* Ca2ZnO3 (space group Cmc21), missing O atom (VO), position 4a, x/a = 0, y/b = 0.37, z/c = 0.05: DD-RSH-CAM (remark: further charges may be stable) transition level above valence band (+2/+1) 3.58 eV, transition level below conduction band (+2/+1) 2.22 eV, transition level above valence band (+1/0) 3.97 eV, transition level below conduction band (+1/0) 1.82 eV